Calculated properties

Calculations on Ti5Sb (space group P-62m, no. 189) with r2SCAN meta-GGA yield a ΔHf of -0.20 eV/atom.
Calculations on LaCuGa (space group P63/mmc, no. 194) with r2SCAN meta-GGA yield a lanthanum electric field gradient (Vzz) of -5.90 ×10²¹ V/m², a lanthanum electric field gradient (EFG) asymmetry parameter of 0.00, a magnitude of the La quadrupole coupling constant of 29.4 MHz, a highest La NQR frequency of 6.29 MHz, a copper electric field gradient (Vzz) of 7.70 ×10²¹ V/m² and a copper electric field gradient (EFG) asymmetry parameter of 0.00.
With r2SCAN meta-GGA, we obtain for Pd6Sn2P (space group P-62m, no. 189) a ΔHf of -0.54 eV/atom.
Calculations on Ba5Mg4Au4 (space group I4/m, no. 87) with r2SCAN meta-GGA yield a DOS at the Fermi level (SOC included) of 0.72 per eV per atom.
Calculations on CoIrSb6 (space group C2/m) with r2SCAN meta-GGA yield an energy separation between the two highest valence bands of 0.88 eV.
Calculations on ZnIn2Te4 (space group I-42m, no. 121) with r2SCAN+rVV10 yield a magnitude of the In quadrupole coupling constant of 27.0 MHz, a highest In NQR frequency of 4.50 MHz, a tellurium electric field gradient (Vzz) of -27.5 ×10²¹ V/m² and a tellurium electric field gradient (EFG) asymmetry parameter of 0.38.
With r2SCAN+U+rVV10 shifted to the HSE06 gap, we obtain for CsFeCl4 (space group Pnma, no. 62) a long-wavelength refractive index of 1.73, an electronic dielectric constant of 2.99, a 589 nm refractive index of 1.78, a Δn (long-wavelength limit) of 0.018, a birefringence at 589 nm of 0.020 and a reciprocal dispersive power of 18.
Calculations on C32H28Ag2F2N2O4 (space group P-1) with r2SCAN+rVV10 shifted to the HSE06 gap yield a long-wavelength refractive index of 1.78, an electronic dielectric constant of 3.18, a 589 nm refractive index of 1.83, a Δn (long-wavelength limit) of 0.352, a birefringence at 589 nm of 0.396 and a reciprocal dispersive power of 24.